Simulation summary

According to DD-PBE0 on HSE06 geometries, the Au-Cr pair (Au(Si)–Crᵢ) in diamond cubic Si (charge +1, spin 1, about C3v symmetry, nucleus: Si with 4 Si at 2.34 to 2.41 Å and 1 Cr at 2.50 Å, 2.5 Å from the atom with the most spin, mean of 3 alike) (remark: may be spin-contaminated) has a spin density integrated over the atom's Voronoi cell of 0.042 electrons.
According to PBEsol on HSE06 geometries, F on O's site next to N on O's site in ZrSiO4 (I41/amd) (charge -1, spin 1/2, about Cs symmetry, nucleus: Zr with 7 O at 2.15 to 2.32 Å and 1 F at 2.26 Å, with the most spin) (remark: this charge is never the stable one) has a spin density integrated over the atom's Voronoi cell of 0.501 electrons.
According to r2SCAN on HSE06 geometries, P on N's site next to P on N's site in wurtzite GaN (P63mc) (charge +1, spin 1/2, about Cs symmetry, nucleus: P with 4 Ga at 2.23 to 2.29 Å, part of the defect and with the most spin, mean of 2 alike) (remark: this charge is never the stable one) has a spin density integrated over the atom's Voronoi cell of 0.265 electrons.
At the HSE06 level, the W-vacancy pair (W(In)–V(In)) in cubic In₂O₃ (charge +1, spin 1/2, on the In site with 6 O at a mean 2.18 Å and the In site with 6 O at a mean 2.19 Å, about C1 symmetry, nucleus: W with 6 O at 1.78 to 2.15 Å, part of the defect, 5.44 Å from the atom with the most spin) (remark: this charge is never the stable one) shows a spin density integrated over the atom's Voronoi cell of 0.000 electrons.
According to HSE06, the S-H pair (S(O)–Hᵢ) in alpha-quartz SiO₂ (P3₂21) (charge 0, spin 1/2, about C1 symmetry, nucleus: Si with 3 O at 1.60 to 1.61 Å and 1 S at 2.09 Å, 2.64 Å from the atom with the most spin) (remark: this charge is never the stable one) has a spin density integrated over the atom's Voronoi cell of 0.002 electrons, an atomic s spin population ρ_s (PAW sphere) of 0.001 electrons and an atomic p spin population ρ_p (PAW sphere) of 0.001 electrons.
At the HSE06 level, the In-Sc pair (In(Hf)–Sc(Hf)) in baddeleyite-type HfO₂ (charge -1, spin 1/2, about C1 symmetry, nucleus: Hf with 7 O at 2.02 to 2.28 Å, 4.63 Å from the atom with the most spin) (remark: a lower, rearranged state exists) shows a spin density integrated over the atom's Voronoi cell of 0.002 electrons and an integrated d spin density inside the atomic PAW sphere of 0.001 electrons.
At the DD-PBE0 on HSE06 geometries level, the C-Mg pair (C(O)–Mg(Zr)) in m-ZrO₂ (charge +1, spin 1/2, on the O site with 3 Zr at a mean 2.09 Å, about C1 symmetry, nucleus: Mg with 4 O at 1.95 to 2.05 Å and 1 C at 2.10 Å, part of the defect, 2.1 Å from the atom with the most spin) (remark: this charge is never the stable one) shows a spin density integrated over the atom's Voronoi cell of 0.078 electrons.
According to HSE06, Mo on the Ge site in rutile GeO₂ (charge +1, spin 1/2, about D2h symmetry, nucleus: Mo with 6 O at 1.92 to 1.94 Å, part of the defect and with the most spin) has a spin density integrated over the atom's Voronoi cell of 0.823 electrons, an atomic s spin population ρ_s (PAW sphere) of 0.005 electrons, an integrated d spin density inside the atomic PAW sphere of 0.776 electrons and a f-orbital spin population in the atom's PAW sphere of 0.002 electrons.
At the HSE06 level, F on O's site next to Sc on Hf's site in HfZrO4 (Pc) (polar orthorhombic phase, Hf and Zr in alternate (001) planes, charge -1, spin 1/2, on the O site with 2 Hf and 1 Zr at a mean 2.11 Å, about C1 symmetry, nucleus: Sc with 6 O at 2.11 to 2.34 Å and 1 F at 2.13 Å, part of the defect, 3.97 Å from the atom with the most spin) shows a spin density integrated over the atom's Voronoi cell of 0.002 electrons and an integrated d spin density inside the atomic PAW sphere of 0.001 electrons.
At the DD-PBE0 on HSE06 geometries level, Ir on Si's site in 4H-SiC (P63mc) (4H polytype, charge 0, spin 1/2, on the hexagonal site of Si, about Cs symmetry, nucleus: Si with 4 C at 1.88 to 1.89 Å, 3.11 Å from the atom with the most spin) shows a spin density integrated over the atom's Voronoi cell of 0.025 electrons.
At the r2SCAN on HSE06 geometries level, Ga on As's site next to N on As's site in zinc-blende GaAs (F-43m) (charge -1, spin 1/2, about C1 symmetry, nucleus: Ga with 4 Ga at 2.38 to 2.50 Å, part of the defect and with the most spin) shows a spin density integrated over the atom's Voronoi cell of 0.228 electrons.
According to r2SCAN on HSE06 geometries, Fe at a substitutional site in cubic diamond (C) (charge +1, spin 1/2, about D2d symmetry, nucleus: C with 4 C at 1.54 Å, 3.56 Å from the atom with the most spin, mean of 4 alike) has a spin density integrated over the atom's Voronoi cell of 0.000 electrons.
According to PBEsol on HSE06 geometries, the S-Ti pair (S(N)–Ti(Al)) in wurtzite AlN (P6₃mc) (charge 0, spin 1, about C3v symmetry, nucleus: Ti with 4 N at 2.04 to 2.42 Å and 1 S at 2.35 Å, part of the defect and with the most spin) has a spin density integrated over the atom's Voronoi cell of 1.319 electrons.
At the HSE06 level, Mn on Ti's site in rutile TiO2 (P42/mnm) (charge -1, spin 2, about D2h symmetry, nucleus: Ti with 6 O at 1.89 to 2.00 Å, 2.9 Å from the atom with the most spin, mean of 2 alike) shows a spin density integrated over the atom's Voronoi cell of 0.019 electrons, an atomic s spin population ρ_s (PAW sphere) of 0.001 electrons and an integrated d spin density inside the atomic PAW sphere of 0.019 electrons.
According to HSE06, Sc on Hf's site in HfSiO4 (I41/amd) (charge +1, spin 1, about C1 symmetry, nucleus: Sc with 8 O at 2.05 to 2.77 Å, part of the defect, 2.29 Å from the atom with the most spin) (remark: a lower, rearranged state exists) has a spin density integrated over the atom's Voronoi cell of -0.007 electrons, an atomic s spin population ρ_s (PAW sphere) of -0.001 electrons, an atomic p spin population ρ_p (PAW sphere) of -0.002 electrons and an integrated d spin density inside the atomic PAW sphere of -0.008 electrons.
At the DD-PBE0 on HSE06 geometries level, vanadium on the B site in BN (F4̄3m) (charge -1, spin 3/2, about C3v symmetry, nucleus: V with 4 N at 1.85 to 1.86 Å, part of the defect and with the most spin) shows a spin density integrated over the atom's Voronoi cell of 2.227 electrons.
At the r2SCAN on HSE06 geometries level, Mn on the Sn site in rutile SnO₂ (charge 0, spin 3/2, about D2h symmetry, nucleus: Sn with 6 O at 2.05 to 2.08 Å, 3.15 Å from the atom with the most spin, mean of 2 alike) shows a spin density integrated over the atom's Voronoi cell of 0.007 electrons.
At the PBEsol on HSE06 geometries level, the P-Ti pair (P(Si)–Ti(Si)) in β-Si₃N₄ (charge 0, spin 1/2, about C1 symmetry, nucleus: Ti with 4 N at 1.91 to 1.98 Å, part of the defect and with the most spin) shows a spin density integrated over the atom's Voronoi cell of 0.722 electrons.
According to r2SCAN on HSE06 geometries, the Al-F pair (Al(Ti)–F(O)) in tetragonal SrTiO₃ (I4/mcm) (charge +1, spin 1/2, on the O site with 4 Sr and 2 Ti at a mean 2.49 Å, about C1 symmetry, nucleus: Sr with 11 O at 2.68 to 2.82 Å and 1 F at 2.94 Å, 2.72 Å from the atom with the most spin) (remark: some of the distortion may be the host's own) has a spin density integrated over the atom's Voronoi cell of -0.004 electrons.
At the r2SCAN on HSE06 geometries level, the N-N pair (N(O)–N(O)) in rocksalt MgO (charge +1, spin 1/2, about D2h symmetry, nucleus: O with 6 Mg at 2.05 to 2.19 Å, 2.78 Å from the atom with the most spin, mean of 4 alike) (remark: this charge is never the stable one) shows a spin density integrated over the atom's Voronoi cell of 0.009 electrons.
According to PBEsol on HSE06 geometries, Co at a substitutional site in diamond-cubic Ge (Fd3̄m) (at the measured lattice, charge -2, spin 3/2, about Td symmetry, nucleus: Ge with 1 Co at 2.35 Å and 3 Ge at 2.45 Å, 2.35 Å from the atom with the most spin, mean of 4 alike) has a spin density integrated over the atom's Voronoi cell of 0.068 electrons.
According to PBEsol on HSE06 geometries, Co on La's site in hexagonal La2O3 (P-3m1) (charge +3, spin 5/2, about Cs symmetry, nucleus: La with 7 O at 2.32 to 2.75 Å, 3.4 Å from the atom with the most spin, mean of 2 alike) (remark: a lower, rearranged state exists; not a gapped ground state in this method) has a spin density integrated over the atom's Voronoi cell of 0.006 electrons.
According to DD-PBE0 on HSE06 geometries, F on O's site next to Hf on Y's site in cubic Y2O3 (Ia-3) (charge -2, spin 1, on the Y site with 6 O at a mean 2.28 Å, about C1 symmetry, nucleus: Hf with 5 O at 2.09 to 2.24 Å, part of the defect, 3.72 Å from the atom with the most spin) has a spin density integrated over the atom's Voronoi cell of 0.136 electrons.
At the HSE06 level, the Mg-vacancy pair (Mg(Ga)–V(P)) in cubic GaP (charge +1, spin 1/2, about C3v symmetry, nucleus: P with 4 Ga at 2.32 to 2.39 Å, 2.32 Å from the atom with the most spin, mean of 3 alike) (remark: this charge is never the stable one) shows a spin density integrated over the atom's Voronoi cell of 0.017 electrons, an atomic p spin population ρ_p (PAW sphere) of 0.007 electrons and an integrated d spin density inside the atomic PAW sphere of 0.001 electrons.